DFT results

Within r2SCAN, averaged at 300 K, Mg4Sb2SrTe2 [R-3m, No. 166] is found to have a direction-averaged hole mass of 0.99 m_e.

AsTeTh [I4/mmm, No. 139] was studied in r2SCAN+rVV10, from the Fermi surface, where its direction-averaged plasma frequency equals 3.81 eV.

Ag2BiInTe4 [I-42m] was studied in HSE06, where its calculated direct gap Eg^dir equals 1.42 eV.

CdPb2Pd2Rh [Cmmm, No. 65] was studied in r2SCAN, where its total magnetic moment per atom equals 0.00 μB per atom.